Simulation summary

| crystal | symmetry | case | theory | remark | result |
|---|---|---|---|---|---|
| chalcopyrite CuAlS2 | I-42d | - | r2SCAN+D3(BJ) | doubtful: it includes the strain energy of another functional's geometry | ΔHf -1.01 eV per atom |
| ordered Sb2Se1.5Te1.5 | Pmn2_1 | sheet, 2 ML | DFT (LDA) | - | E_vac − E_CBM 4.41 eV |
| ordered In0.5Ga0.5N | P3m1 | V_{In}^{×} (site 2 of 3), 36-atom simulation cell | PBE+D3(BJ) | - | total magnetic moment per cell 3 μB; largest local magnetic moment (spin contribution) 0.697 μB |
| SnPtS2Se2 | - | sheet | DFT-r2SCAN | - | E_vac − E_CBM 4.80 eV |
| Hf2Ge (hafnium germanide) | - | (101) film, ≈8 Å thick, Hf → Al substitution at the outermost Hf sites | DFT-PBEsol | - | DOS near EF (about ±0.2 eV) 0.415 states/eV per atom |
| PbF4 (lead fluoride) | I4/mmm | - | SCAN | - | average electron effective mass 0.65 m0 |
| HfSiC2 | P3m1 | In substituting for Si (site 3 of 3), 1 in 9 | DFT-PBE | doubtful: the moment doesn't fit the electron count, so bands are partly filled on this k-mesh | total magnetic moment per cell 0.596 μB; largest local magnetic moment (spin contribution) 0.035 μB |
| (10-10)-oriented w-AlN surface | - | thickness t = 10.9 Å | MS2 | doubtful: it includes the strain energy of another functional's geometry | E_surf 2.31 J/m^2 |
| ordered Sn0.125Si0.875C | Pm | V_{Si}^{×} (site 4 of 7), 32-atom simulation cell | DFT-HSE06 | doubtful: the moment doesn't fit the electron count, so bands are partly filled on this k-mesh | theoretical widest band gap in the vicinity of the Fermi level 0.299 eV; theoretical E_gap (HOMO-LUMO) 0.000 eV; total magnetic moment per cell 1.49 μB; largest local magnetic moment (spin contribution) 0.379 μB |
| (1 1 0)-oriented NbRuSb half-Heusler surface | - | thickness t = 10.9 Å | DFT-PBE | - | E_surf 1.80 J/m^2 |
| MnTe | P63/mmc | - | DFT (LDA) | - | a 4.039 Å; c-axis length 5.191 Å |
| (0001)-oriented 4H-Ge surface | P6_3/mmc | 6.6 Å film with H-terminated surfaces | DFT-PBEsol | - | surface energy γ relative to the bulk crystal and gas-phase H2 0.288 J/m^2 |
| PbSiC2 | R3m | (11-20) surface, 6.8 Å film | DFT-PBE | - | E_surf 0.28 J/m^2 |
| (11-20)-oriented LiNbO3-type ZnGeO3 surface | R3c | thickness t = 7.5 Å | DFT-PBEsol | - | mean NN distance 1.840 Å; extent of the slab's atomic coordinates along the surface normal 7.159 Å; minimum interatomic distance 1.728 Å |
| Mg2CdZnTe4 (magnesium cadmium zinc telluride) | P3m1 | Al_{Cd}, 1 of 4 replaced | WC | doubtful: the moment doesn't fit the electron count, so bands are partly filled on this k-mesh | total magnetic moment per cell 0.506 μB; largest local magnetic moment (spin contribution) 0.130 μB |
| orthorhombic ZnSiN2 | Pna21 | - | HSE06@PBE | - | theoretical VBM–CBM gap 4.65 eV |